First-principles data

Task: estimate the PBEsol result for β-Nb2N (No. 162) (+2.4% equibiaxial strain in (0001)).
Answer: density of electronic states g(E) within roughly 0.2 eV on either side of the Fermi level 0.417 states/eV per atom, strain energy 20.61 meV/atom and avg. in-plane stress (+ = tension) 10.00 GPa

Task: estimate the PBE result for Ta2Ru2CN3 (No. 156).
Answer: ΔE_f 0.03 eV per atom